RPBE//rev-vdW-DF2 gives Al(C2H5)F2 adsorbed on Al/Ru-terminated RuAl(110) (remark: the same calculation in rev-vdW-DF2 missed its lab check) an adsorption energy (negative values indicate binding) of -0.69 eV and an E_f (vs. Al(s), CH4(g), HF(g), H2(g)) of -1.63 eV.